{"formula": "gas-phase reaction Sn(CH₃)₄ + N₂H₄ → Sn(NH₂NH)(CH₃)₃ + CH₄", "xc": "ωB97X-D3(BJ)", "ΔSr(T = 298 K, P = 1 bar) [J/(mol K)]": -2.3, "ΔZPVE from reactants to products [kJ/mol]": -4.8}